Calculations on zinc on the arsenic site (ZnAs) in a sheet of AsP (site fraction 1/16) with DFT-PBEsol (remark: doubtful: a missing or small moment may come from starting with too little spin, or none) yield an E_vac − E_F of 5.37 eV. Calculations on the (110) surface of UTi2O6 (space group C2/m) (13.7 Å film) with optPBE-vdW (remark: doubtful) yield an E_vac − E_F of 4.18 eV. Calculations on a (010)-oriented surface of MnFe5Al6 (space group Cmmm, #65) (18.2 Å thick film) with DFT-r2SCAN (remark: doubtful) yield an E_vac − E_F of 4.53 eV. With DFT-r2SCAN, we obtain for a (100)-oriented surface of MnNiCu2 (space group I4/mmm, #139) (3.5 Å thick film) an E_vac − E_F of 4.29 eV.